In<sub>3</sub>GaSe<sub>3</sub>S (Cm), uniaxial strain ε = +0.5% along [001] by r2SCAN+D3(BJ) => a 16.71 Å, length of lattice vector b 3.906 Å, lattice parameter c 6.822 Å, mass per unit volume 5.139 g/cc, average nearest-neighbor distance ⟨d<sub>NN</sub>⟩ 2.530 Å, shortest center-to-vertex distance in the Se coordination polyhedron 2.458 Å